Calculated properties

Calculations on double perovskite OsLa2NaO6 with r²SCAN yield an elastic constant C44 of 65.1 GPa, an elastic constant C55 of 51.6 GPa, an elastic constant C66 of 65.1 GPa, an elastic constant C15 of -0.9 GPa, an elastic constant C25 of -9.9 GPa and an elastic constant C35 of 10.0 GPa. With r²SCAN+U, we obtain for Ce5C2Cl9 (#2) a number of 5d electrons per cerium atom in filled states of 1.6, a number of 4f electrons per cerium atom in filled states of 1.2, a VBM-referenced center of mass of the occupied Ce 4f partial DOS of -0.34 eV, a number of 2p electrons per carbon atom in filled states of 3.0, a VBM-referenced center of mass of the occupied C 2p partial DOS of -2.37 eV and a number of 3p electrons per chlorine atom in filled states of 5.4.